Calculated properties

At the PBEsol level, a neutral Pt-on-Y antisite defect in trigonal SrYPt2P2 (P-3m1) (cell size N_atoms = 24) shows a DOS within ~0.4 eV of EF of 0.415 states/eV per atom.